Calculations on the aqueous-phase reaction of Ge(OH)3-OH with water that breaks the Ge–O bond (3 additional explicit water molecules, pure water, associative mechanism) with LC-ωPBE-D3(BJ)/SMD//B3LYP-D4 (remark: this method missed its lab check) yield a Gibbs energy of activation at 25 °C taken as the largest increase from the reactants or any preceding minimum of 63.9 kJ mol⁻¹ and a decadic logarithm of the Eyring–Polanyi rate per bond in s⁻¹ at 25 °C in neat water of 1.6.
With G0W0@ωB97X-D3(BJ)//ωB97X-D3(BJ), we obtain for gaseous ZnEt(NCO) (name: ethyl(isocyanato)zinc) (remark: not checked against measurements) an electron binding energy of occupied level 2, numbered downward from the highest with degenerate levels taken together of 10.6 eV, an electron binding energy of occupied level 3, numbered downward from the highest with degenerate levels taken together of 12.9 eV, an electron binding energy of occupied level 4, numbered downward from the highest with degenerate levels taken together of 13.3 eV, an electron binding energy of occupied level 5, numbered downward from the highest with degenerate levels taken together of 14.9 eV, an electron binding energy of occupied level 6, numbered downward from the highest with degenerate levels taken together of 15.1 eV and an electron binding energy of occupied level 7, numbered downward from the highest with degenerate levels taken together of 15.1 eV.
Calculations on the reaction AlCpCl2* → AlCl2* + (Cp)* on Al-terminated D023-ZrAl3(110) with harmonic transition-state theory on RPBE//rev-vdW-DF2 yield a base-10 logarithm of the forward reaction rate constant in s⁻¹ at 200 °C of 9.9, a base-10 logarithm of the forward reaction rate constant in s⁻¹ at 300 °C of 10.4, a base-10 logarithm of the forward reaction rate constant in s⁻¹ at 400 °C of 10.8, a lg(k_rev/s⁻¹) at 300 °C, site-normalised, unit coverages of 8.9 and a log10 of the reactive sticking coefficient at 300 °C of 0.0.
With LAK on r2SCAN geometries, we obtain for an H atom (neighbours Zn at 1.62 Å (which has 3 O), In at 2.00 Å (5 O), In at 2.44 Å (5 O); nearest O at 2.58 and 2.67 Å) at an O vacancy holding one H (charge +1; as H on metal; the missing O was bonded to 3 In and 1 Zn; nearest metals Zn at 1.9 Å, In at 2.1 Å, In at 2.2 Å, In at 2.8 Å and Zn at 3.0 Å) in amorphous phase of In-Ga-Zn-O with 5:1:3 cation stoichiometry (remark: such values missed their lab check, which had only other elements; a learned potential made the glass) a ²H QCC (C_Q) of 0.054 MHz and a ηQ of 0.47.
Calculations on interstitial Ag at the full screw dislocation core in ZnS (space group F-43m) (Burgers vector 1/2⟨110⟩, line along ⟨110⟩, core structure: shuffle set, in the middle of a six-membered ring, one defect per 15.2 Å of line) with r²SCAN yield a shortest interatomic distance to Ag at the core in charge state +1 of 2.34 angstrom, a Loewdin partial charge of the silver atom at the dislocation core, for overall defect charge +1 of 0.41 e, a lowest-energy site to core center distance (q = +1) of 2.0 angstrom and a Voronoi excess volume, before segregation, of its most favourable core site at charge +1 of 0.6 %.
Calculations on a nearest-neighbor W_Hf–C_O pair in HfZrO4 (space group Pc) (chemically ordered alloy, most stable configuration at every charge state) with DD-r2SCAN (remark: not checked against measurements) yield a relaxation volume ΔV_rel of the 0 charge state of -0.3 Å3, a formation energy sensitivity to equibiaxial tensile strain in the (001) plane for the defect with charge 0, ∂E_form/∂ε of -2 meV/% and a ∂E_form/∂ε for [100] uniaxial loading with free lateral relaxation, tensile strain positive, charge 0 of -8 meV/%.
Calculations on a Cl atom (bonded to Si and Ni of the surface) of reacted NbCl5 (split into Cl3Nb (on Ni and Si), Cl (on Si) and Cl (on Ni and Si)) on bare (010) surface of NiSi (space group Pnma, b < a and b < c) (areal coverage of 0.89 per square nanometer) with r2SCAN+rVV10 (remark: the thin slab distorts; the surface is metastable, as it has a lower form; other products may be lower) yield a Cl(adsorbate)-Si(surface) bond distance of 2.22 angstrom, a Cl(adsorbate)-Ni(surface) bond distance of 2.38 angstrom and a z − z(top heavy atom of the adsorbate-free surface) of 2.1 angstrom.
With rev-vdW-DF2, we obtain for an ordered monolayer of the carboxylic acid C13H10O2 (R-COOH → RCOO* + ½ H2, R = biphenyl-4-yl) on bare Ir(111) (3.93 molecules per nm², 2 per cell) (remark: not checked against measurements) a work function of the bare surface of 5.80 eV.
Calculations on aqueous-phase B–N bond cleavage of B(NH2)2–NHB(NH2)2 by molecular HF (cluster model of boron nitride) (microsolvated by 3 extra waters, 1 mol/L etchant, associative route) with PBE0-D3(BJ)/SMD//B3LYP-D4 (remark: this method missed its lab check; the change with temperature is unreliable; probably overstates the barrier, as another protonated group would leave first) yield a log10 k (Eyring, per bond, k in s⁻¹, 80 °C, 1 M etchant) of 5.5.
Calculations on an O atom (bonded to 2 In and 2 Zn at 2.04 to 2.20 Å) in amorphous phase of In-Ga-Zn-O with 2:1:3 cation stoichiometry (melt-quench model no. 5, without defects) with LAK on r2SCAN geometries (remark: such values missed their lab check; a learned potential made the glass) yield a ¹⁷O quadrupolar coupling constant C_Q of -2.67 MHz.
With rev-vdW-DF2, we obtain for the band of the C-C stretch of CH bonded to two C and Pt (mixed with the bend of CH bonded to two C and Pt; C-C stretch of CH2 bonded to C and Ru; the 4th highest in wavenumber of 4 such; one mode per cell) at the reacting site after the step Pt(MeCp)Me3 → C9H15Pt* + H* (Pt(MeCp)Me3 dissociates at a C-H bond of the ring's methyl) on p(2×2)-O on Ru(0001) at a quarter monolayer in hcp hollows (computational cell 1.0 nm² in area) (remark: the product may have lower forms) a mean length of the bonds involved in the stretch of 1.429 angstrom.
With HISS, we obtain for O-deficient site (V_O) with added S close to the a-HfO2/a-InGaZnO4 interface (at a depth of 5.7 Å in amorphous HfO2 from interface 1) (remark: one site in one model; one charge is only metastable; the defect moves or rebonds away from this site; includes a wider rearrangement of the stack; its depth differs with its charge; the same calculation in HSE06 missed its lab check) an E(+2/+1) − EV, with EV of amorphous InGaZnO4 of 4.25 eV.